AlZnPS (R3m) was studied in HSEsol (remark: without LO-TO splitting), where its highest optical phonon frequency at Γ equals 465 1/cm.
Within r²SCAN, SrNb6O16 (Amm2) is found to have a high-frequency dielectric constant ε∞ (r2SCAN) of 5.73.
A (111) slab of NiRhB (nickel rhodium boride) (Pnma) (spin polarisation off) was studied in r²SCAN, where its surface energy per unit area equals 2.4 J m-2.
ZrSnSe4 (zirconium tin selenide) (P-3m1) was studied in r²SCAN, where its compression modulus equals 24 GPa.
Within r²SCAN, the (210) surface of DyPtSi (Pnma) is found to have a surface energy per unit area of 1.5 J m-2.
The (20-1) surface of Sr2CaSi2N2 (P21/m) was studied in r²SCAN, where its surface energy per unit area equals 0.8 J m-2.
Within r²SCAN, a (10-12) slab of Zr5Si3N (P63/mcm) is found to have an E_vac − EF of 3.1 eV.
InGeSe (R-3m) was studied in HSE06 with spin-orbit coupling where it matters, at 300 K, where its m*_DOS,e (HSE06) equals 0.10 m0.
Within MPB, on r2SCAN with the gap of G0W0@r2SCAN, SrBe2N2 (strontium beryllium nitride) (I4/mcm) (gap: G0W0, wavelength: 1310, height: 262) is found to have a min. pitch of two adjacent waveguides operating at 1310 nm of 1975 nm.
Within HSE, stannite-type CdCu2SiTe4 is found to have an ε(0) of 11.
Zn4KSb3O12 (R3) was studied in r²SCAN, where its lattice thermal conductivity along the a axis at 300 K from the Boltzmann transport equation with r2SCAN equals 5.07 W/m-K, its κ_lat,b (300 K, BTE, r2SCAN) equals 5.07 W/m-K, its κL along c at 300 K (r2SCAN-BTE) equals 5.77 W/m-K, its phonon mean free path at 50% cumulative lattice thermal conductivity at 300 K (BTE, r2SCAN) equals 81.4 nm, its direction-averaged phonon thermal conductivity of the isotopically pure crystal at 300 K from the Boltzmann transport equation with r2SCAN equals 5.34 W/m-K and its 4ph scattering rate Γ_4ph normalised by the total rate for heat-carrying modes at 300 K (BTE with r2SCAN force constants) equals 6.4 %.
CuMg2AlSe4 (copper magnesium aluminum selenide) (I-4) was studied in r²SCAN, where its theoretical minimum direct energy gap equals 1.97 eV.
Ba2Co2AlF11 (barium cobalt aluminum fluoride) (P32) was studied in r2SCAN+U, with HSE06's ε∞, where its ε(0) equals 12.
Within r2SCAN+D4, TiTe3 (titanium telluride) (P21/m) is found to have an elastic shear modulus of 15 GPa and an E of 38 GPa.
Within HSE06, on the structure from r2SCAN+rVV10, Gd3ScO6 (gadolinium scandium oxide) (Cmc21) is found to have an optical permittivity ε_opt of 3.97.
Within HSE, Bi4ZnO9 (bismuth zinc oxide) (P2/c) is found to have a volume per atom of 14 Å³/atom.
Ca4SiN4 (P21/c) was studied in HSE06 with spin-orbit coupling, where its DOS effective mass of electrons in the n region equals 0.53 m0 and its theoretical excess of the smallest direct bandgap over the fundamental bandgap equals 0.00 eV.
orthorhombic LiTiO5P was studied in r2SCAN+U, where its compression modulus equals 112 GPa.
CdCu2SiTe2S2 (C2) was studied in r2SCAN+rVV10, where its total magnetic moment per atom equals 0.0 μ_B/atom.
Cu3AsTe4 (I-42m) was studied in r2SCAN+rVV10, where its phonon mean free path at 50% cumulative lattice thermal conductivity at 300 K (BTE, r2SCAN) equals 78.6 nm and its 4ph scattering rate Γ_4ph normalised by the total rate for heat-carrying modes at 300 K (BTE with r2SCAN force constants) equals 16.1 %.
Within HSEsol, ZrV2O6 (Cm) is found to have a theoretical band-gap energy of 2.2 eV.
Within r²SCAN, Ca3RhC4 (calcium rhodium carbide) (Immm) is found to have a 633 nm reflectivity contrast between light polarizations of 29 points, an avg. imaginary dielectric constant from band-to-band transitions (800–2500 nm) of 8.4, a volume-normalized absorption cross-section of a small spherical particle in water, averaged over λ = 700–1350 nm of 14.87 μm² per μm³ and a volume-normalized absorption cross-section of a small spherical particle in water, averaged over λ = 400–700 nm of 15.7 μm² per μm³.
VP2O7 (P21) was studied in r2SCAN+U, where its enthalpy of formation equals -2.5 eV/atom.
Sr2CoWO6 (strontium cobalt tungsten oxide) (C2/m) was studied in Meep, on r2SCAN+U with the gap of HSE06, where its WGP extinction ratio at 248 nm equals 12.4 dB and its wire-grid polarizer transmittance at 248 nm equals 64 %.